Simulation summary

We ran PBEsol ΔSCF on r2SCAN+rVV10 geometries on a surface Si atom (bonded to 3 N, and to C of the adsorbate; 0.2 Å below the adsorbate-free surface's top heavy atom) beside intact adsorbed Pt(MeCp)Me3 on pristine (0001) facet of β-phase Si3N4 (coverage 0.67 per nm²) (remark: its lab check passed, but had no case like this; the surface is metastable, as it has a lower form; partly dissociated, with a bond stretched by over 18%; at best metastable, as a reacted form is lower) and found that its core-level Si 2p3/2 binding energy (from the vacuum level of the adsorbate-free surface, calibrated to one measured line) is 106.45 eV and its core-level Si 2p3/2 binding-energy shift (relative to the substrate's own line) is -0.28 eV.

When a Si atom (bonded to 2 H, and to 2 Si and Ti of the surface) of intact adsorbed SiH2 on clean C54 TiSi2(001) surface (coverage 0.64 per nm²) is calculated with r2SCAN ΔSCF on r2SCAN+rVV10 geometries (remark: its lab check passed, but had no case like this; the thin slab distorts; the surface is metastable, as it has a lower form), the core-level Si 2p3/2 binding energy (from the Fermi level, calibrated to one measured line) is 99.71 eV, the core-level Si 2p3/2 binding-energy shift (relative to the substrate's own line) is 0.73 eV, the initial-state part of the Si 2p3/2 shift (relative to the substrate's own line) is 0.46 eV and the final-state (screening) part of the Si 2p3/2 shift (relative to the substrate's own line) is 0.27 eV.

We ran HSE06 ΔSCF on r2SCAN+rVV10 geometries on a surface Si atom (bonded to Cl and 2 Si, and to C of the adsorbate; 2.0 Å below the adsorbate-free surface's top heavy atom) beside reacted C2H4 (inserted into a surface Ge-Si bond) on Si0.5Ge0.5(100)-(2×1) slab whose dimer atoms each carry one Cl (coverage 0.82 per nm²) (remark: one random arrangement of the alloy; other products may be lower) and found that its core-level Si 2p3/2 binding energy (from the vacuum level of the adsorbate-free surface, calibrated to one measured line) is 106.19 eV and its core-level Si 2p3/2 binding-energy shift (relative to the substrate's own line) is 0.75 eV.

When a Si atom (in C2H8NSi; bonded to 2 H and N, and to F of the surface) of reacted SiH3(NMe2) (split into C2H8FNSi (with F from the slab, with no bond to the surface) and H (on Si)) on F/Si(100)-(2×1) (1 ML, one F per dimer atom) (coverage 0.85 per nm²) is calculated with HSE06 ΔSCF on r2SCAN+rVV10 geometries (remark: its lab check passed, but had no case like this; other products may be lower), the core-level Si 2p3/2 binding energy (from the vacuum level of the adsorbate-free surface, calibrated to one measured line) is 107.42 eV and the core-level Si 2p3/2 binding-energy shift (relative to the substrate's own line) is 1.70 eV.